Computed values

r²SCAN predicts that cleavage fracture on a (111) plane decorated with Ca_Rh substitutional defects in Rh (Fm-3m) (4.0 Ca per nm² or 1 per 4 primitive cells of the plane, neutral cell, cut between atomic planes 2.19 Å apart) (remark: not checked against measurements; r2SCAN probably overstates the clean faces' magnetism) has an energy per unit cross-sectional area to cleave into two relaxed surfaces of 3.35 J/m^2.
HSE predicts that the O interstitial at SiO2/polar Al0.25Ga0.75N interfaces (0.3 Å into the amorphous SiO2 from interface 2, the N face, (000-1), of Al0.25Ga0.75N against SiO2, bonded to 1 Ga + 1 O + 1 Si at charge +2, bonded to 1 Ga + 1 Si at charge -2) (remark: one site in one model; the defect moves or rebonds away from this site; this method missed its lab check) has an isotropic hyperfine coupling constant A_iso of the 17O nucleus with the most spin density, charge state +1 of -66.0 MHz.
PBEsol on HSE06 geometries gives a W dopant on a Hf site next to a C dopant on an O site in m-HfO2 (charge -2, spin 1, on the O site with 4 Hf at a mean 2.20 Å, about C1 symmetry, nucleus: Hf with 7 O at 2.03 to 2.27 Å, 3.92 Å from the atom with the most spin) a Voronoi spin population of the atom of 0.013 electrons.
HSE06 on r²SCAN geometries predicts that a Ga atom (with a share of the trapped electrons; neighbours O at 1.86, 1.90 and 1.92 Å; nearest metal Ga at 2.55 Å; 1.46 Å from the defect) at an O vacancy (charge 0; the missing O was bonded to 2 Ga and 1 Zn; nearest metals Ga at 1.5 Å, Ga at 1.5 Å, Zn at 2.1 Å, Zn at 3.0 Å and Zn at 3.4 Å) in amorphous Ga-Zn oxide (Ga:Zn = 1:5) (remark: such values missed their lab check; a learned potential made the glass; the sign means little, as η is near 1) has a ⁷¹Ga C_Q of -17.5 MHz and an asymmetry parameter of the nuclear quadrupole interaction of 0.96.
HSE06 on r²SCAN geometries gives an O atom (bonded to 3 Ga and 1 Zn; to 2 Ga and 1 Zn without the defect; 3.06 Å from the defect) at an O vacancy with one H 3.0 Å away (charge -1; as H on metal; the missing O was bonded to 2 Ga and 2 Zn; the metals nearest to the vacant site are Ga at 1.1 Å, Ga at 1.7 Å, Zn at 2.5 Å, Ga at 3.2 Å and Zn at 3.4 Å) in amorphous gallium zinc oxide with an atomic Ga:Zn ratio of 2:1 (remark: such values missed their lab check; a learned potential made the glass; metals trap two of the electrons; includes a lasting rearrangement of the glass) a ¹⁷O NMR quadrupolar coupling parameter C_Q of -2.61 MHz.
rev-vdW-DF2 on r²SCAN+rVV10 geometries predicts that one C atom on free-standing monolayer h-BN with a six-atom hole (one ring) (remark: barely checked against measurements) has an E_ads at the preferred site (vs. isolated atom, > 0 if bound) of 6.36 eV and a deepest-site energy referenced to an adatom on the defect-free sheet of -5.21 eV.
HISS predicts that Pt on Al's site in wurtzite AlN (P63mc) (net spin 2 μB at charge +1 and 3 μB at charge 0) (remark: such barriers missed their lab check, and real ones can be far lower) has an Eb (Marcus), hole capture, q = 0 of 0.30 eV.
r²SCAN+rVV10 predicts that an Al adatom on Mg(0001) has a shortest distance to an Mg atom at the most stable adsorption site of 2.90 angstrom, a height above the topmost atom of the clean surface at the most stable adsorption site of 2.13 angstrom and an adatom spin moment magnitude (Hirshfeld) at the preferred adsorption site of 0.00 Bohr magnetons.
r²SCAN+rVV10 gives the reaction P=O + HCl → P(Cl)-OH of one molecule with one P=O bond in BPSG with an atomic ratio B:P:Si = 3:2:14 (modeled as Si28B6P4O75) (at one 1.45 Å bond picked for a low transition state, with the attacked P bonded to 4 O, and the double bond's O to 1 P, at the transition state) (remark: the glass is a bond-switching model; the highest of 2 saddles) a wavenumber of the imaginary mode with the remaining glass immobilised of 35 1/cm, a d(P–O) between the attacked P and the double bond's O of 1.56 angstrom, a P···Cl separation of the attacked centre and the guest molecule's Cl of 2.62 angstrom, a separation between the incoming molecule's Cl and the transferred H of 3.84 angstrom and a d(O_double bond–H_transferred) of 0.98 angstrom.
LAK on r²SCAN geometries gives anatase TiO2 (I41/amd) with Zr on 6.25% of the Ti sites (1.8×10²¹ cm⁻³) (periodic array of neutral dopants, at the undoped r2SCAN lattice, no spin-orbit coupling) (remark: not checked against measurements) an energy shift of the top of the valence band on doping, with the cores of the host atoms lined up of -0.026 eV, a Bloch spectral weight of the VB edge of 98 %, a percentage contribution of zirconium to the valence band maximum (VBM) of 0.2 %, a conduction-band shift ΔEc relative to the undoped crystal, aligned at the host cores of 0.030 eV, a spectral weight retained by the conduction band edge of 93 % and an atom-projected weight of Zr at the conduction band edge EC of 0.9 %.
ωB97M-V/SMD//B3LYP-D4 with no outer waters and a literature proton hydration energy predicts that the complexation of [NbO(OH)3(H2O)2] by Br⁻ in water that consumes H⁺ and yields [NbOBr(OH)2(H2O)2] plus H2O (remark: not checked against measurements, and ωB97M-V/SMD's mean absolute error on binding constants is 9.3 log units) has a decimal logarithm of the equilibrium constant K at 25 °C of 2.8 and a ΔG° of reaction at 25 °C of -15.9 kJ/mol.
HSE gives a Si-on-C antisite defect next to a Si-on-C antisite defect in 4H-SiC (P6_3mc) (4H polytype, charge +1, spin 1/2, on the hexagonal site of C and the hexagonal site of C, about Cs symmetry, nucleus: Si with 4 Si at 2.17 to 2.22 Å, part of the defect and with the most spin, mean of 2 alike) (remark: the isotropic part lacks core polarization) a ²⁹Si A-tensor principal component of least magnitude of -0.69 MHz, a middle principal silicon-29 HFC value by magnitude of 0.92 MHz and a largest-magnitude principal component of A(²⁹Si) of -82.1 MHz.
CCSD(T)//ωB97X-D3(BJ) predicts that gaseous SiCpMe3 (name: (cyclopentadienyl)trimethylsilane) (remark: not checked against measurements) has a first vertical ionization energy of 8.34 eV and an adiabatic ionisation energy of 7.93 eV.
r²SCAN with a full core hole gives an O atom (neighbours Ga at 1.93 Å (which has 4 O), In at 2.18 Å (6 O), In at 2.26 Å (4 O), In at 2.27 Å (6 O); 2.56 Å from the defect) at an O vacancy (charge 0; the missing O was bonded to 2 In and 1 Ga; nearest metals In at 1.5 Å, In at 1.8 Å, Ga at 2.2 Å, In at 3.6 Å and Ga at 3.7 Å) in amorphous In-Ga-Zn oxide (In:Ga:Zn = 3:2:1) (1 eV broadening, energy scale calibrated to ZnO's measured peak) (remark: not checked against measurements; a learned potential made the glass; the structure isn't a minimum in HSE06) a maximum cross-section σ_max of the 1st of 3 O K-edge absorption peaks of 0.89 Mb, an absolute height of the 2nd of 3 peaks in the oxygen K-edge absorption spectrum of 0.84 Mb and an O K-edge XANES peak cross-section (peak 3 of 3) of 0.44 Mb.
LAK on r²SCAN geometries gives an In atom (neighbours O at 2.12, 2.17, 2.20, 2.21 and 2.27 Å; H at 1.87 Å; nearest metal Zn at 2.92 Å; 1.87 Å from the defect) at interstitial H (charge -1; as H on metal; nearest metals In at 1.9 Å, In at 2.1 Å, Zn at 2.7 Å, Zn at 2.9 Å and In at 3.1 Å) in amorphous multicomponent oxide with In, Ga and Zn cations in a mole ratio of 5:1:6 (remark: such values missed their lab check, which had only other elements; a learned potential made the glass; usually not the lowest form at this charge) a ¹¹⁵In quadrupolar coupling constant C_Q of -204 MHz and an asymmetry parameter of the nuclear quadrupole interaction of 0.57.
r²SCAN ΔSCF on r²SCAN+rVV10 geometries gives an As atom (bonded to 3 H, and to Ga of the surface) of intact adsorbed AsH3 on bare GaAs(110) (coverage 0.74 per nm²) (remark: its lab check passed, but had no case like this) an EB(As 3d5/2) − EB(substrate As 3d5/2) of 2.46 eV, an As 3d5/2 XPS shift due to initial-state effects, measured from the substrate's own peak of 1.21 eV and a screening component of the substrate-referenced arsenic 3d5/2 binding-energy shift of 1.25 eV.
r²SCAN predicts that interstitial O near the interface of amorphous HfO2 on amorphous InGa3Zn2O8 (0.0 Å into the amorphous HfO2 from interface 2, bonded to 2 O at charge +2, bonded to 2 Hf + 1 In + 1 Zn at charge -2) (remark: one site in one model; shallow levels aren't counted; includes a wider rearrangement of the stack; the defect moves or rebonds away from this site; its depth differs with its charge) has a thermodynamically stable charge state with EF at the valence band maximum of amorphous InGa3Zn2O8 of 1 e and a most stable charge state when EF lies at the CBM of a-InGa3Zn2O8 of -2 e.
rev-vdW-DF2 gives SiCl3OC(CH3)(CHC(CH3)(O))(a) → SiCl2OC(CH3)(CHC(CH3)(O))(a) + Cl(a) on CoSi2 (110) with Co/Si termination (remark: this method missed its lab check; a lower, chelated state may have been missed; DFT didn't follow the whole path) a forward barrier Ea,fwd, referenced to the adsorbed reactant of 0.48 eV.
RPBE ΔSCF on r²SCAN+rVV10 geometries gives a C atom (bonded to 3 H and N; one of 6 alike) of intact adsorbed P(NMe2)3 on bare Cu(111) (coverage 1.14 per nm²) (remark: not checked against measurements; the hole is probably overscreened in this small cell) a core-level C 1s binding-energy shift (relative to C bonded to 3 H and N in gaseous P(NMe2)3, after adding the adsorbate-free surface's work function) of -0.65 eV.
HISS gives O_N at an interfacial N dangling bond with Si2Ga back-bonds in Si3N4 on the polar faces of GaN (1.1 Å into the amorphous Si3N4 from interface 1, the Ga face, (0001), of GaN against Si3N4) (remark: one site in one model; not checked against measurements) a ΔE of passivation with O2 and N2 molecular references at EF = E_midgap(GaN), negative = exothermic of -4.12 eV.
r²SCAN ΔSCF on HSE06 geometries gives a Si atom (bonded to 3 O at 1.60 to 1.61 Å and 1 N at 1.73 Å; bonded to the added O; 0.8 Å into the amorphous SiO2 from the interface) at an N dangling bond (backed by two Si) with O in place of the N (charge 0; 0.1 Å into the amorphous SiO2 from the interface) in a stack of nitrided SiO2 film on the Si(110) substrate (remark: atoms' shifts narrowly missed their lab check; one small model of the interface; the frozen core made Si's shifts 12% too large in test molecules) a Si 2p BE shift vs. the same atom without the defect of 0.36 eV.
HISS + one-dimensional multiphonon theory with HSE06 coupling gives Cu on Zr's site in monoclinic ZrO2 (P21/c) (net spin 0 μB at charge -1 and 1 μB at charge -2) (remark: the spin is unsure; the host also self-traps holes; other routes probably dominate; such values missed their lab check badly, and real capture can be far faster) a σp (direct multiphonon, 300 K, q = -2) of 1e-15 cm².
ωB97X-D3(BJ) gives the transition state of the gas-phase protolysis Ta(CH3)Cl2F2 + HF → TaCl2F3 + CH4 (singlet path) a Ta-C distance (breaking bond) of 2.29 angstrom, a MBO of the breaking Ta–C bond of 0.76, a H-F distance (breaking bond) of 1.07 angstrom, a MBO of the breaking H–F bond of 0.59, a r_Ta–F (forming bond) of 2.22 angstrom and a Mayer bond order between the bond-forming Ta and F atoms of 0.38.
HSE gives Al vacancy with 2 added H atoms near the amorphous Al2O3/amorphous InGaZnO4 interface (1.8 Å into the amorphous Al2O3 from interface 1) (remark: one site in one model; not checked against measurements) a BE (positive if bound) vs. 2 separate interstitial H 5.2 Å into a-Al2O3, EF set at the a-InGaZnO4 VBM of 0.72 eV.